Simulation summary

[PBE] tetragonal MgO₄S (space group #82): electron effective mass m* = 0.61 m₀
[r²SCAN+rVV10] rhombohedral Al₂BaHfO₆ (space group #155): electron effective mass m* = 0.61 m₀